Calculated properties

Within r²SCAN ΔSCF, an Ag-on-Zn substitution complexed with an interstitial H atom (Ag_Zn–Hᵢ) in zinc-blende ZnS [No. 216] (charge 0, atom: Ag with 1 H at 2.01 Å and 3 S at 2.42 Å, part of the defect) (remark: such values missed their lab check, which had only other elements) is found to have a core-level Ag 3d binding-energy shift (relative to Ag on Zn's site at charge -1) of 1.28 eV, an initial-state part of the Ag 3d shift (relative to Ag on Zn's site at charge -1) of 1.34 eV and a final-state (screening) part of the Ag 3d shift (relative to Ag on Zn's site at charge -1) of -0.06 eV.